DFT results

At the GGA-PBEsol level, a (11$\bar{2}$0) slab of RhCoPt$_2$ in No. 166 (8.1 Å film) shows a mean distance to the nearest neighbour of 2.529 Å, a distance between the film's outermost nuclei of 6.646 Å and a shortest distance between two atoms of 2.412 Å.
According to HSE, the (010) surface of SrW2O6 in C2/m (8.8 Å film) has a mean distance to the nearest neighbour of 1.908 Å, a distance between the film's outermost nuclei of 8.233 Å and a shortest distance between two atoms of 1.759 Å.
At the GGA-PBEsol level, the (010) surface of CaAuBiSe3 in P21/m (4.0 Å film) shows a mean distance to the nearest neighbour of 2.589 Å, a distance between the film's outermost nuclei of 3.791 Å and a shortest distance between two atoms of 2.451 Å.
According to r²SCAN, the (11-20) surface of Sc2Au4ZnGa in R-3m (6.9 Å film) has a mean distance to the nearest neighbour of 2.729 Å, a distance between the film's outermost nuclei of 4.935 Å and a shortest distance between two atoms of 2.675 Å.
According to r²SCAN, a (10$\bar{1}$0) slab of LaCoZn in No. 189 (6.1 Å film) has a mean distance to the nearest neighbour of 2.589 Å, a distance between the film's outermost nuclei of 4.952 Å and a shortest distance between two atoms of 2.512 Å.
At the r²SCAN level, a (0 1 0) slab of Sn$_5$GeSe$_6$ in No. 12 (12.5 Å film) shows a mean distance to the nearest neighbour of 2.734 Å, a distance between the film's outermost nuclei of 10.91 Å and a shortest distance between two atoms of 2.576 Å.
According to HSE, a (1 0 0) slab of YTaO$_4$ in No. 31 (3.5 Å film) has a mean distance to the nearest neighbour of 1.915 Å, a distance between the film's outermost nuclei of 2.941 Å and a shortest distance between two atoms of 1.815 Å.
At the r²SCAN level, a (0 0 1) slab of Ni$_2$AuGa in No. 51 (12.3 Å film) shows a mean distance to the nearest neighbour of 2.479 Å, a distance between the film's outermost nuclei of 12.28 Å and a shortest distance between two atoms of 2.404 Å.
At the GGA-PBEsol level, the (101) surface of Nb4CrSi3 in I4/mcm (4.4 Å film) shows a mean distance to the nearest neighbour of 2.476 Å, a distance between the film's outermost nuclei of 2.962 Å and a shortest distance between two atoms of 1.979 Å.
According to r²SCAN, the (11-20) surface of Ti4GaSn in P-6m2 (6.9 Å film) has a mean distance to the nearest neighbour of 2.703 Å, a distance between the film's outermost nuclei of 5.501 Å and a shortest distance between two atoms of 2.626 Å.
According to r²SCAN, a (11$\bar{2}$0) slab of ZrTa$_2$NbN$_4$ in No. 187 (6.0 Å film) has a mean distance to the nearest neighbour of 2.073 Å, a distance between the film's outermost nuclei of 4.637 Å and a shortest distance between two atoms of 1.985 Å.
At the r²SCAN level, a (1 0 1) slab of MnGe$_2$ in No. 140 (13.2 Å film) shows a mean distance to the nearest neighbour of 2.509 Å, a distance between the film's outermost nuclei of 12.01 Å and a shortest distance between two atoms of 2.437 Å.
At the r²SCAN level, a (1 1 1) slab of Cu3Au-type PtCu$_3$ (10.6 Å film) shows a mean distance to the nearest neighbour of 2.583 Å, a distance between the film's outermost nuclei of 8.481 Å and a shortest distance between two atoms of 2.562 Å.
According to r²SCAN, a (1 1 0) slab of TaO$_2$ in No. 88 (6.8 Å film) has a mean distance to the nearest neighbour of 1.928 Å, a distance between the film's outermost nuclei of 6.188 Å and a shortest distance between two atoms of 1.857 Å.
At the r²SCAN level, a sheet of Nb2Pt2Se3STe4 shows a mean distance to the nearest neighbour of 2.548 Å, a height between the outermost atoms of 3.635 Å, a lattice constant a of 7.368 Å and a lattice constant b of 12.61 Å.
According to r²SCAN, the (11-20) surface of Ti2TaMo3 in P3m1 (9.1 Å film) has a mean distance to the nearest neighbour of 2.649 Å, a distance between the film's outermost nuclei of 6.923 Å and a shortest distance between two atoms of 2.623 Å.
At the r²SCAN level, a (1 0 0) slab of Zr$_8$N$_3$O$_2$ in No. 12 (15.6 Å film) shows a mean distance to the nearest neighbour of 2.207 Å, a distance between the film's outermost nuclei of 15.01 Å and a shortest distance between two atoms of 2.057 Å.
At the r²SCAN level, a (0 1 0) slab of Ba$_3$Ge$_4$ in No. 71 (10.0 Å film) shows a mean distance to the nearest neighbour of 2.889 Å, a distance between the film's outermost nuclei of 8.237 Å and a shortest distance between two atoms of 2.395 Å.
At the r²SCAN level, a (1 0 0) slab of La$_4$RuAu in No. 15 (8.3 Å film) shows a mean distance to the nearest neighbour of 2.823 Å, a distance between the film's outermost nuclei of 7.099 Å and a shortest distance between two atoms of 2.752 Å.
At the r²SCAN level, a (1 1 0) slab of Ti$_3$IrRh$_2$ in No. 123 (8.2 Å film) shows a mean distance to the nearest neighbour of 2.585 Å, a distance between the film's outermost nuclei of 6.699 Å and a shortest distance between two atoms of 2.525 Å.
At the r²SCAN level, a (1 0 0) slab of Ca$_3$Ir$_4$Sn$_4$ in No. 217 (8.0 Å film) shows a mean distance to the nearest neighbour of 2.747 Å, a distance between the film's outermost nuclei of 7.311 Å and a shortest distance between two atoms of 2.525 Å.
At the GGA-PBEsol level, the (100) surface of FeRh2Ge in I4/mmm (4.0 Å film) shows a mean distance to the nearest neighbour of 2.522 Å, a distance between the film's outermost nuclei of 2.062 Å and a shortest distance between two atoms of 2.518 Å.
At the GGA-PBEsol level, the (001) surface of CsKO in C2/m (13.5 Å film) shows a mean distance to the nearest neighbour of 2.632 Å, a distance between the film's outermost nuclei of 12.48 Å and a shortest distance between two atoms of 2.576 Å.
According to r²SCAN, a (1 1 0) slab of Ra$_2$SrPtO$_6$ in No. 225 (9.1 Å film) has a mean distance to the nearest neighbour of 2.178 Å, a distance between the film's outermost nuclei of 8.445 Å and a shortest distance between two atoms of 1.857 Å.